Relaxed structures from a DFT study of Co on C's site at the 90° Shockley partial in C (Fd-3m)

They can include metastable forms and reference structures, such as a clean host or a free molecule. Learned potentials proposed many of the starting structures, and made any amorphous part.

The defect in the dipole's cell (C575Co, net moment 1 μB), relaxed in r2SCAN:
576
Lattice="12.3639 -12.4029 0.0097 13.8274 12.4029 -0.0127 0 0 10.0687" pbc="T T T"
C 12.938 -10.57 0.012
C 14.345 -10.037 0.015
C 14.283 -8.492 0.011
C 11.371 -7.989 0.009
C 15.705 -7.96 0.008
C 11.345 -6.437 0.008
C 15.69 -6.435 0.007
C 12.802 -5.924 0.008
C 12.82 -4.379 0.008
C 17.145 -4.41 0.007
C 14.284 -3.873 0.006
C 18.592 -3.925 0.018
C 5.4 -3.847 0.003
C 9.898 -3.841 0.005
C 18.624 -2.398 0.027
C 22.825 -2.415 -0.001
C 9.96 -2.287 0.008
C 14.35 -2.331 0.004
C 2.362 -1.815 0.015
C 11.476 -1.789 0.007
C 2.201 -0.248 0.031
C 11.627 -0.244 0.017
C 0.715 0.263 0.013
C 4.983 0.317 0.046
C 13.111 0.26 0.003
C 13.248 1.806 0.005
C 4.838 1.893 0.006
C 8.998 1.931 0.018
C 19.197 2.213 0.036
C 14.734 2.312 0.001
C 10.43 2.378 0.007
C 19.253 3.81 0.022
C 10.485 3.904 0.005
C 14.811 3.858 0.003
C 11.931 4.397 0.003
C 16.295 4.363 0.003
C 20.754 4.369 0.002
C 7.639 5.949 -0.002
C 11.954 5.928 0.003
C 16.316 5.921 0.002
C 9.08 6.439 0.011
C 13.4 6.441 0.001
C 17.786 6.442 0.004
C 9.075 7.949 0.024
C 13.383 7.982 -0.002
C 17.767 8.009 -0.002
C 10.5 8.466 -0.002
C 14.822 8.505 -0.002
C 14.759 10.051 -0.003
C 20.069 -1.932 0.114
C 8.775 0.448 0.174
C 20.38 -0.446 0.406
C 7.274 0.459 0.842
C 21.893 -0.422 1.082
C 6.948 1.945 1.139
C 7.662 -3.813 1.234
C 7.674 -2.232 1.203
C 9.263 -1.74 1.249
C 18.052 -0.355 1.236
C 15.284 0.238 1.242
C 24.751 0.241 1.244
Co 21.425 2.092 1.234
C 8.328 2.477 1.249
C 5.484 4.46 1.231
C 10.776 -10.593 1.266
C 12.192 -10.053 1.271
C 12.115 -8.505 1.269
C 16.428 -8.469 1.261
C 9.159 -8.012 1.268
C 13.549 -7.981 1.269
C 9.142 -6.436 1.264
C 13.527 -6.44 1.267
C 17.843 -6.438 1.255
C 19.285 -5.954 1.265
C 6.176 -5.935 1.27
C 10.61 -5.918 1.267
C 14.971 -5.926 1.266
C 19.29 -4.454 1.277
C 10.622 -4.361 1.266
C 14.989 -4.394 1.265
C 6.168 -4.346 1.259
C 20.72 -3.963 1.313
C 12.104 -3.858 1.267
C 16.438 -3.898 1.264
C 16.492 -2.366 1.262
C 3.131 -2.322 1.275
C 12.17 -2.313 1.268
C 17.933 -1.895 1.269
C 22.113 -1.931 1.26
C 4.591 -1.761 1.282
C 13.658 -1.808 1.263
C 13.792 -0.264 1.256
C 4.439 -0.199 1.343
C 9.515 -0.189 1.312
C 2.896 0.292 1.303
C 10.972 0.283 1.283
C 11.099 1.833 1.269
C 15.434 1.783 1.256
C 2.72 1.855 1.268
C 12.562 2.33 1.266
C 16.952 2.274 1.259
C 4.106 2.404 1.259
C 17.02 3.833 1.261
C 12.633 3.872 1.263
C 21.504 3.93 1.257
C 8.347 3.962 1.258
C 18.519 4.337 1.275
C 9.785 4.428 1.263
C 14.099 4.379 1.261
C 9.799 5.939 1.268
C 14.123 5.925 1.26
C 18.529 5.923 1.265
C 11.236 6.442 1.262
C 15.584 6.44 1.26
C 11.224 7.969 1.261
C 15.565 7.994 1.258
C 12.649 8.492 1.257
C 17.02 8.527 1.258
C 12.594 10.031 1.251
C 14.006 10.565 1.253
C 13.862 12.135 1.253
C 20.714 -2.464 1.35
C 19.652 1.61 1.356
C 19.468 0.122 1.465
C 7.371 -0.158 2.316
C 6.208 2.471 2.435
C 12.939 -10.569 2.532
C 14.346 -10.035 2.534
C 9.917 -8.524 2.529
C 14.282 -8.494 2.528
C 11.368 -7.993 2.527
C 15.704 -7.968 2.524
C 6.912 -6.453 2.534
C 11.343 -6.439 2.526
C 15.688 -6.442 2.523
C 8.394 -5.921 2.521
C 12.801 -5.925 2.526
C 17.124 -5.939 2.518
C 12.819 -4.38 2.525
C 17.135 -4.429 2.523
C 8.396 -4.338 2.512
C 18.573 -3.963 2.528
C 14.283 -3.874 2.524
C 5.432 -3.818 2.524
C 9.892 -3.835 2.526
C 18.586 -2.481 2.538
C 22.825 -2.399 2.525
C 9.943 -2.277 2.531
C 14.348 -2.333 2.522
C 5.391 -2.22 2.515
C 2.354 -1.818 2.528
C 11.469 -1.786 2.532
C 15.808 -1.839 2.519
C 7.021 -1.698 2.451
C 15.928 -0.29 2.508
C 24.054 -0.299 2.484
C 2.194 -0.247 2.537
C 11.62 -0.243 2.547
C 17.377 0.177 2.483
C 22.53 0.201 2.472
C 0.718 0.263 2.521
C 13.114 0.261 2.531
C 13.25 1.806 2.524
C 4.812 1.943 2.525
C 8.966 1.88 2.517
C 14.737 2.311 2.521
C 23.845 2.321 2.529
C 10.415 2.355 2.525
C 19.245 3.806 2.549
C 10.477 3.893 2.522
C 14.812 3.859 2.52
C 6.204 3.967 2.472
C 11.928 4.39 2.521
C 16.297 4.364 2.521
C 20.753 4.359 2.527
C 7.633 4.456 2.509
C 11.951 5.925 2.52
C 16.318 5.924 2.518
C 7.639 5.956 2.52
C 9.081 6.44 2.53
C 13.398 6.439 2.518
C 17.793 6.449 2.52
C 9.078 7.946 2.544
C 13.382 7.98 2.516
C 17.777 8.025 2.515
C 10.499 8.472 2.523
C 14.819 8.503 2.515
C 14.755 10.049 2.512
C 11.855 10.545 2.507
C 19.968 -1.945 2.648
C 8.822 0.318 2.553
C 17.606 1.736 2.56
C 22.465 1.731 2.614
C 19.169 2.216 2.599
C 5.032 0.446 2.697
C 19.628 -0.465 2.943
C 6.522 0.454 3.376
C 18.131 -0.454 3.618
C 21.946 -0.323 3.744
C 6.852 1.934 3.67
C 10.779 -10.588 3.794
C 12.194 -10.053 3.794
C 12.115 -8.505 3.788
C 16.427 -8.464 3.788
C 9.164 -8.009 3.786
C 13.549 -7.982 3.787
C 9.138 -6.443 3.781
C 13.527 -6.441 3.785
C 17.845 -6.438 3.774
C 6.175 -5.935 3.789
C 10.608 -5.921 3.783
C 14.97 -5.928 3.783
C 19.286 -5.948 3.788
C 10.621 -4.365 3.783
C 14.988 -4.398 3.783
C 19.291 -4.446 3.797
C 6.168 -4.349 3.781
C 20.724 -3.956 3.819
C 12.105 -3.86 3.783
C 16.433 -3.905 3.782
C 7.657 -3.814 3.77
C 16.484 -2.382 3.781
C 3.121 -2.331 3.781
C 12.173 -2.315 3.785
C 7.666 -2.23 3.752
C 17.916 -1.936 3.771
C 22.089 -1.894 3.779
C 4.559 -1.762 3.779
C 13.66 -1.809 3.782
C 9.224 -1.74 3.809
C 13.795 -0.263 3.785
C 4.29 -0.192 3.84
C 15.277 0.24 3.774
C 24.748 0.245 3.756
C 2.846 0.286 3.806
C 10.922 0.289 3.819
C 11.09 1.833 3.789
C 15.423 1.787 3.788
C 2.715 1.859 3.786
C 12.56 2.328 3.782
C 16.929 2.284 3.791
C 21.595 2.295 3.8
C 4.106 2.419 3.786
C 8.292 2.396 3.759
C 17.014 3.84 3.784
C 8.33 3.925 3.767
C 12.633 3.872 3.78
C 21.529 3.85 3.781
C 18.517 4.345 3.792
C 9.775 4.41 3.779
C 14.099 4.378 3.779
C 5.487 4.456 3.752
C 9.793 5.929 3.784
C 14.123 5.924 3.777
C 18.527 5.926 3.783
C 11.234 6.435 3.778
C 15.583 6.439 3.777
C 11.223 7.962 3.776
C 15.564 7.991 3.774
C 12.649 8.491 3.773
C 17.016 8.522 3.773
C 12.594 10.034 3.768
C 14.008 10.566 3.77
C 13.867 12.135 3.761
C 20.713 -2.451 3.852
C 9.369 -0.194 3.858
C 20.119 1.717 3.856
C 20.489 0.177 3.98
C 6.43 -0.177 4.83
C 9.916 -8.523 5.046
C 14.283 -8.492 5.046
C 11.368 -7.992 5.046
C 15.705 -7.96 5.043
C 6.919 -6.463 5.046
C 11.342 -6.44 5.043
C 15.691 -6.434 5.042
C 8.394 -5.927 5.038
C 12.801 -5.924 5.043
C 17.131 -5.928 5.036
C 12.819 -4.379 5.043
C 17.146 -4.409 5.042
C 8.4 -4.349 5.028
C 14.285 -3.873 5.041
C 5.401 -3.847 5.038
C 9.897 -3.843 5.04
C 22.825 -2.42 5.033
C 5.343 -2.292 5.028
C 9.959 -2.288 5.042
C 14.352 -2.33 5.04
C 2.362 -1.815 5.05
C 11.475 -1.79 5.042
C 15.822 -1.835 5.034
C 6.797 -1.724 4.962
C 15.987 -0.292 5.005
C 24.09 -0.288 5.013
C 17.541 0.19 4.965
C 22.64 0.19 4.983
C 0.715 0.264 5.05
C 13.11 0.259 5.04
C 17.684 1.736 5.015
C 13.246 1.806 5.043
C 4.838 1.893 5.04
C 14.732 2.312 5.041
C 23.819 2.33 5.04
C 10.429 2.378 5.041
C 6.211 2.451 4.967
C 19.264 3.812 5.049
C 10.485 3.904 5.039
C 14.811 3.859 5.039
C 6.2 3.957 5.001
C 20.756 4.35 5.039
C 7.632 4.446 5.023
C 11.931 4.397 5.038
C 16.297 4.364 5.04
C 7.639 5.949 5.032
C 11.954 5.928 5.037
C 16.316 5.921 5.038
C 9.08 6.439 5.045
C 13.399 6.441 5.035
C 17.787 6.442 5.039
C 13.383 7.982 5.033
C 17.767 8.008 5.033
C 10.501 8.464 5.031
C 14.821 8.505 5.033
C 14.758 10.051 5.032
C 11.856 10.543 5.023
C 12.938 -10.568 5.052
C 14.347 -10.036 5.052
C 18.593 -3.925 5.053
C 18.628 -2.397 5.062
C 20.071 -1.933 5.149
C 2.201 -0.248 5.067
C 11.626 -0.244 5.052
C 4.984 0.317 5.08
C 22.374 1.761 5.052
C 8.997 1.931 5.052
C 19.254 2.227 5.07
C 9.075 7.948 5.058
C 8.775 0.448 5.208
C 20.4 -0.454 5.441
C 7.274 0.459 5.877
C 21.897 -0.447 6.123
C 7.674 -2.233 6.238
C 6.948 1.945 6.173
C 10.759 -10.587 6.301
C 12.186 -10.051 6.305
C 12.114 -8.504 6.303
C 16.43 -8.469 6.295
C 9.151 -8.027 6.303
C 13.55 -7.981 6.303
C 9.13 -6.45 6.299
C 13.528 -6.439 6.301
C 17.843 -6.438 6.289
C 19.285 -5.955 6.3
C 6.179 -5.94 6.304
C 10.604 -5.926 6.302
C 14.973 -5.924 6.3
C 19.291 -4.455 6.311
C 10.618 -4.365 6.301
C 14.992 -4.39 6.299
C 6.169 -4.347 6.294
C 20.721 -3.966 6.348
C 12.103 -3.86 6.302
C 16.443 -3.893 6.299
C 7.662 -3.814 6.268
C 16.502 -2.356 6.296
C 3.131 -2.322 6.309
C 12.169 -2.314 6.303
C 17.952 -1.881 6.304
C 22.116 -1.944 6.293
C 4.591 -1.761 6.317
C 13.659 -1.808 6.298
C 9.263 -1.74 6.284
C 13.794 -0.264 6.291
C 18.093 -0.321 6.268
C 9.515 -0.189 6.346
C 15.29 0.24 6.276
C 24.745 0.244 6.28
C 2.898 0.292 6.337
C 10.971 0.283 6.318
C 11.098 1.833 6.304
C 15.44 1.783 6.29
C 2.724 1.856 6.302
C 21.54 2.22 6.303
C 12.56 2.33 6.301
C 16.971 2.274 6.292
C 4.108 2.404 6.293
C 8.327 2.477 6.283
C 17.028 3.833 6.296
C 21.495 3.818 6.295
C 12.633 3.873 6.298
C 8.347 3.962 6.292
C 18.527 4.336 6.309
C 9.784 4.428 6.297
C 14.099 4.38 6.296
C 5.484 4.46 6.265
C 9.799 5.938 6.302
C 14.123 5.925 6.295
C 18.532 5.922 6.299
C 11.236 6.442 6.296
C 15.584 6.441 6.294
C 11.224 7.967 6.295
C 15.565 7.994 6.292
C 12.649 8.493 6.291
C 17.02 8.526 6.292
C 12.591 10.033 6.285
C 14.004 10.566 6.288
C 13.859 12.137 6.287
C 20.716 -2.471 6.384
C 4.44 -0.199 6.377
C 19.899 1.696 6.371
C 19.548 0.157 6.502
C 7.371 -0.158 7.351
C 8.396 -4.339 7.545
C 5.391 -2.22 7.548
C 7.021 -1.698 7.485
C 15.94 -0.286 7.537
C 24.043 -0.295 7.513
C 17.399 0.186 7.509
C 22.492 0.196 7.471
C 22.345 1.758 7.521
C 23.813 2.32 7.538
C 6.209 2.471 7.47
C 6.205 3.968 7.507
C 7.633 4.456 7.543
C 13.382 7.98 7.549
C 17.778 8.025 7.549
C 14.819 8.503 7.549
C 14.755 10.049 7.546
C 11.852 10.545 7.54
C 12.944 -10.568 7.559
C 14.349 -10.034 7.564
C 9.913 -8.528 7.558
C 14.284 -8.493 7.561
C 11.367 -7.995 7.559
C 15.705 -7.967 7.558
C 6.918 -6.464 7.561
C 11.342 -6.441 7.559
C 15.689 -6.441 7.557
C 8.393 -5.924 7.554
C 12.801 -5.925 7.559
C 17.125 -5.937 7.552
C 12.819 -4.38 7.559
C 17.137 -4.427 7.557
C 18.575 -3.961 7.562
C 14.284 -3.873 7.557
C 5.432 -3.817 7.557
C 9.891 -3.836 7.56
C 18.593 -2.477 7.572
C 22.825 -2.406 7.559
C 9.943 -2.277 7.564
C 14.351 -2.332 7.555
C 2.354 -1.818 7.562
C 11.469 -1.786 7.566
C 15.815 -1.835 7.551
C 2.195 -0.247 7.57
C 11.62 -0.243 7.58
C 0.721 0.263 7.552
C 8.822 0.318 7.587
C 13.114 0.261 7.564
C 17.648 1.736 7.572
C 13.25 1.806 7.557
C 4.813 1.943 7.559
C 8.966 1.88 7.551
C 19.25 2.232 7.621
C 14.738 2.311 7.551
C 10.414 2.355 7.559
C 19.262 3.811 7.589
C 10.476 3.893 7.556
C 14.814 3.859 7.552
C 20.758 4.346 7.561
C 11.927 4.39 7.555
C 16.3 4.364 7.553
C 11.951 5.925 7.554
C 16.319 5.924 7.552
C 7.639 5.956 7.555
C 9.082 6.439 7.565
C 13.398 6.439 7.552
C 17.794 6.448 7.554
C 9.078 7.944 7.579
C 10.5 8.469 7.558
C 19.974 -1.945 7.681
C 5.033 0.446 7.732
C 19.646 -0.458 7.977
C 6.522 0.454 8.41
C 18.136 -0.451 8.648
C 6.852 1.934 8.705
C 10.789 -10.588 8.798
C 12.2 -10.053 8.809
C 12.117 -8.505 8.817
C 16.427 -8.463 8.822
C 9.166 -8.008 8.819
C 13.55 -7.981 8.819
C 9.139 -6.442 8.814
C 13.527 -6.44 8.818
C 17.845 -6.438 8.809
C 6.175 -5.934 8.817
C 10.609 -5.921 8.817
C 14.97 -5.928 8.816
C 19.286 -5.948 8.822
C 10.622 -4.364 8.816
C 14.989 -4.397 8.816
C 19.291 -4.446 8.831
C 6.168 -4.348 8.811
C 12.105 -3.86 8.817
C 16.435 -3.904 8.815
C 7.658 -3.814 8.803
C 16.486 -2.38 8.813
C 3.121 -2.331 8.814
C 12.173 -2.315 8.818
C 7.666 -2.229 8.785
C 17.919 -1.933 8.802
C 22.089 -1.896 8.81
C 4.559 -1.762 8.812
C 13.661 -1.808 8.814
C 9.224 -1.74 8.843
C 13.796 -0.263 8.816
C 21.946 -0.328 8.766
C 15.279 0.24 8.802
C 24.751 0.243 8.781
C 2.846 0.286 8.839
C 11.09 1.833 8.822
C 15.427 1.787 8.81
C 2.716 1.859 8.819
C 12.56 2.328 8.815
C 16.937 2.283 8.807
C 21.606 2.295 8.817
C 4.106 2.419 8.82
C 8.292 2.396 8.793
C 17.017 3.839 8.814
C 8.33 3.925 8.802
C 12.633 3.872 8.814
C 21.533 3.851 8.815
C 18.519 4.345 8.829
C 9.775 4.41 8.813
C 14.099 4.378 8.812
C 5.487 4.456 8.786
C 9.793 5.929 8.819
C 14.123 5.924 8.811
C 18.528 5.926 8.816
C 11.234 6.435 8.813
C 15.584 6.438 8.81
C 11.224 7.962 8.811
C 15.564 7.991 8.807
C 12.65 8.491 8.807
C 17.016 8.522 8.807
C 12.595 10.032 8.801
C 14.009 10.565 8.802
C 13.869 12.134 8.79
C 20.724 -3.956 8.853
C 20.713 -2.452 8.887
C 4.291 -0.192 8.874
C 9.369 -0.194 8.892
C 10.922 0.289 8.852
C 20.127 1.717 8.902
C 20.492 0.177 9.024
C 6.43 -0.177 9.864
C 22.525 1.722 9.949
C 6.797 -1.724 9.996
C 15.98 -0.295 10.035
C 24.104 -0.301 10.04
C 17.523 0.182 9.997
C 22.671 0.181 9.983
C 17.653 1.734 10.033
C 6.21 2.451 10.002
C 6.2 3.957 10.035
C 10.042 -10.075 10.054
C 9.925 -8.52 10.074
C 6.913 -6.448 10.072
C 8.396 -5.923 10.07
C 17.13 -5.928 10.07
C 8.401 -4.347 10.061
C 5.343 -2.292 10.062
C 15.818 -1.838 10.066
C 7.632 4.446 10.058
C 11.861 10.539 10.056
